DFT results

crystal & space group & system & theory & remark & result \\
\hline
a-InGaZnO4 (cooling rate 270 K/ps) & - & Ga atom (bonded to 4 O; 2.60 Å from the defect) at interstitial H (charge +1; as a hydroxyl; nearest metals Zn at 2.4 Å, In at 2.6 Å, Ga at 2.6 Å, In at 2.8 Å and In at 2.9 Å) & LAK on r2SCAN geometries & such values missed their lab check; a learned potential made the glass & quadrupole interaction constant C_Q of the ⁷¹Ga nucleus 17.5 MHz \\
Al(CH2CHCH2)I(ads) → Al(CH2CHCH2)(ads) + I(ads) on IrAl(110) with mixed Al/Ir termination & - & - & harmonic transition-state theory on optB88-vdW//rev-vdW-DF2 & the same calculation in rev-vdW-DF2 missed its lab check on barriers; DFT didn't follow the whole path & log10(kf/s⁻¹) at 200 °C 7.9; log10(kf/s⁻¹) at 300 °C 9.0; log10(kf/s⁻¹) at 400 °C 9.7; log10 kb (s⁻¹ per site, unit coverages) at 300 °C 9.8 \\
N-substituted o-HfO2 (Pca2₁, polar) with N on 3.12% of anion sites and compensating vacancies on 1.56% of O sites & - & single-domain (111)-oriented film, -2% biaxial strain, Hf32O61N2 supercell, axis 1 along the long axis, axis 3 along the polarization referenced to fluorite & DFT-r2SCAN & not checked against measurements & C44 93 GPa; C55 96 GPa; C66 133 GPa \\
alpha-germanium & - & Hg_Ge defect, M_tot = 1 μ_B at q = -1, M_tot = 0 μ_B at q = -2 & DD-r2SCAN & - & ΔQ (-1/-2) 1.28 amu^½ Å; max. atomic displacement, -1/-2 0.04 Å \\
the reaction Ru(cyclo[CCH2CH2CHCHCH2CH2CH])(CO)3* → Ru(CO)3* + cyclo[CCH2CH2CHCHCH2CH2CH]* on Ru(0001) & - & - & harmonic transition-state theory on optB88-vdW//rev-vdW-DF2 & the same calculation in rev-vdW-DF2 missed its lab check on barriers; a ligand is bound by another atom than usual; the saddle is mainly another motion than the bond's breaking & log10(kf/s⁻¹) at 200 °C 11.9; log10(kf/s⁻¹) at 300 °C 12.0; log10(kf/s⁻¹) at 400 °C 12.0 \\
appearance of I⁺ from gaseous YI3 under electron impact (co-products: YI2 + 2 e⁻) & - & - & CCSD(T)//ωB97X-D3(BJ) & not checked against measurements; includes a large, rough spin-orbit shift & thermodynamic threshold energy at 0 K 14.12 eV \\
hydroxylated m-ZrO2(-111) surface (4.5 bridging OH/nm²) & - & Hf(NO3)4 adsorbed, 1.33 nm² supercell & transition-state theory on r2SCAN+rVV10 & not checked against measurements; includes a rearrangement of the surface; the adsorbed molecule has a nearly broken bond & Arrhenius activation energy of molecular desorption at 250 °C 3.63 eV; log10(A_des / s⁻¹) for molecular desorption at 250 °C 19.9; log10(k_des/s⁻¹) for molecular desorption at 150 °C -23.4; log10(k_des/s⁻¹) for molecular desorption at 250 °C -15.1; log10(k_des/s⁻¹) for molecular desorption at 350 °C -9.5; log10(k_des/s⁻¹) for molecular desorption at 450 °C -5.5 \\
bare AlN(10-10) following hydrogen adsorption, 13.0 × 10¹⁴ cm⁻² H added & - & 0.93 nm² surface cell & r2SCAN+rVV10 & from a provisional projection & avg. ICOHP (Al–N back bonds, intact), before modification, surface Al binding 1 added H -6.41 eV; post-modification mean ICOHP of surviving back bonds to N at surface Al bonded to 1 added H -5.18 eV \\
rhombohedral GaCu2Sr & R-3m & - & r2SCAN + Boltzmann transport & this method missed its lab check & electron mean free path in the a direction at 295 K, as the ρλ product over the electron-phonon resistivity 9.05 nm; electron mean free path in the c direction at 295 K, as the ρλ product over the electron-phonon resistivity 4.98 nm; λe along a (current-weighted, T = 295 K) 9.68 nm; current-weighted average electronic mean free path in the c direction at 295 K 7.11 nm \\
gas-phase dissociation allyl⁺ → C2H3 + CH2⁺ & - & parent molecule: allyl radical & ωB97M-V//ωB97X-D3(BJ) & not checked against measurements & energy of dissociation at 0 K 7.61 eV \\
aqueous half-reaction [Cu(SO4)2(H2O)4]²⁻ + e⁻ ⇌ [Cu(SO4)2]³⁻ + 4 H2O & - & ligand, in any protonation state: sulfate & ωB97M-V/C-PCM//B3LYP-D4 with no outer waters and a literature proton hydration energy & the same calculation in ωB97M-V/SMD missed its lab check & standard potential E° vs. SHE -0.03 V \\
amorphous multicomponent oxide with In, Ga and Zn cations in a mole ratio of 3:1:2 & - & O atom (bonded to 3 In and 2 Zn at 2.01 to 2.53 Å), pristine, quenched model 6 & DFT-r2SCAN & such values missed their lab check; a learned potential made the glass; the sign means little, as η is near 1 & electric quadrupole coupling constant C_Q of the O-17 nucleus -2.39 MHz; η (EFG) 0.96 \\
methylated amorphous SiO2 (a model of SiOCH), with 2.8 Si-CH3 and 1.4 OH per nm² & - & reaction O-H* + SiH3Cl → O-SiH2Cl* + H2, 1.45 nm² cell & r2SCAN+rVV10 & one patch of a glass that a learned potential made; the slab may have a lower form & product-state length of the newly formed Si–O bond 1.63 Å \\
face-centered cubic iridium & - & diffusion of the Au_Ir-V_Ir complex, path: the lowest for long-range travel & DFT-r2SCAN & the same calculation in PBEsol missed its lab check & pressure derivative of the migration barrier, dE_m/dP 3.6 Å^3; biaxial strain sensitivity of the activation energy for migration, (111) plane, tension positive, signed minimum over orientations -169 meV/%; dE_m/dε for in-plane biaxial strain, (111) plane (ε > 0 in tension, max. over orientations) -83 meV/%; lower limit over orientations of the slope of hopping barrier versus tensile strain, uniaxial loading along [100] -190 meV/%; max. dE_m/dε over orientations (uniaxial stress ∥ [100], tensile ε > 0) 50 meV/% \\
free pair of neutral neon and indium atoms & - & lowest state found, a positive value means In is the positive end of the dipole & scalar-relativistic r2SCAN & - & dipole moment μ at an interatomic distance of 0.2 Å -1.81 D; dipole moment μ at an interatomic distance of 0.25 Å -2.44 D; dipole moment μ at an interatomic distance of 0.3 Å -2.99 D; dipole moment μ at an interatomic distance of 0.35 Å -3.74 D; dipole moment μ at an interatomic distance of 0.4 Å 0.30 D; dipole moment μ at an interatomic distance of 0.45 Å 1.11 D \\
acac adsorbed on Al/Rh-terminated RhAl(110) & - & acac: acetylacetonate & optB88-vdW//rev-vdW-DF2 & the same calculation in rev-vdW-DF2 missed its lab check & energy of formation from CH4(g), H2O(g) and H2(g) 3.85 eV \\